First-principles data

crystal, symmetry, case, theory, remark, formation energy [eV]
In2AlAs3, P2_1, "neutral As vacancy defect (Vac_As) (next to 1 Al and 3 In), 48-atom host supercell, chemical potentials taken from the elemental phases", HSE, doubtful: it includes the strain energy of another functional's geometry, 3.36